[r²SCAN] La8RhAg2 in C2/m: mean Bader effective charge Q_B of La = 0.69 e, mean Bader effective charge Q_B of Rh = -2.04 e, mean Bader effective charge Q_B of Ag = -1.73 e
[r²SCAN] Co2RhIr3 in R-3m: mean Bader effective charge Q_B of Co = 0.42 e, mean Bader effective charge Q_B of Rh = -0.04 e, mean Bader effective charge Q_B of Ir = -0.27 e
[r²SCAN] Zr3Ni6Ga2 in Im-3m: mean Bader effective charge Q_B of Zr = 1.33 e, mean Bader effective charge Q_B of Ni = -0.55 e, mean Bader effective charge Q_B of Ga = -0.36 e
[r2SCAN+rVV10] CsPbGaSe3 in Cmcm: mean Bader effective charge Q_B of Cs = 0.81 e, mean Bader effective charge Q_B of Pb = 0.97 e, mean Bader effective charge Q_B of Ga = 1.01 e, mean Bader effective charge Q_B of Se = -0.93 e
[r²SCAN] Zr3Zn2Al4 in C2/m: mean Bader effective charge Q_B of Zr = 1.17 e, mean Bader effective charge Q_B of Zn = -1.51 e, mean Bader effective charge Q_B of Al = -0.13 e
[r2SCAN+rVV10] BaMnSnS4 in Fdd2: mean Bader effective charge Q_B of Ba = 1.54 e, mean Bader effective charge Q_B of Mn = 1.22 e, mean Bader effective charge Q_B of Sn = 1.58 e, mean Bader effective charge Q_B of S = -1.09 e
[r2SCAN+U] BiFeO(AsO4) in P-1: mean Bader effective charge Q_B of Bi = 1.97 e, mean Bader effective charge Q_B of Fe = 1.52 e, mean Bader effective charge Q_B of As = 2.81 e, mean Bader effective charge Q_B of O = -1.26 e
[r²SCAN] FeRuRh2Ir4 in P4/mmm: mean Bader effective charge Q_B of Fe = 0.79 e, mean Bader effective charge Q_B of Ru = 0.15 e, mean Bader effective charge Q_B of Rh = 0.10 e, mean Bader effective charge Q_B of Ir = -0.28 e
[r²SCAN] Sr2PdZnGa2 in Ibam: mean Bader effective charge Q_B of Sr = 1.29 e, mean Bader effective charge Q_B of Pd = -0.86 e, mean Bader effective charge Q_B of Zn = -0.31 e, mean Bader effective charge Q_B of Ga = -0.71 e
[r²SCAN] LaFeP2 in P4/nmm: mean Bader effective charge Q_B of La = 1.55 e, mean Bader effective charge Q_B of Fe = 0.43 e, mean Bader effective charge Q_B of P = -0.99 e
[r2SCAN+rVV10] TlAgSbBr5 in C2/c: mean Bader effective charge Q_B of Tl = 0.71 e, mean Bader effective charge Q_B of Ag = 0.50 e, mean Bader effective charge Q_B of Sb = 1.43 e, mean Bader effective charge Q_B of Br = -0.53 e
[r2SCAN+U] MgMn4Si8O22 in P1: mean Bader effective charge Q_B of Mg = 1.78 e, mean Bader effective charge Q_B of Mn = 1.73 e, mean Bader effective charge Q_B of Si = 3.34 e, mean Bader effective charge Q_B of O = -1.61 e